We ran effective-mass theory with HSE06 parameters and dopant level on GaP doped with magnesium to a concentration of 4×10¹⁴ cm⁻³ at a strain of +0.43% and found that its dopant binding energy EB is 45.3 meV and its rms radial extent is 2.49 nm.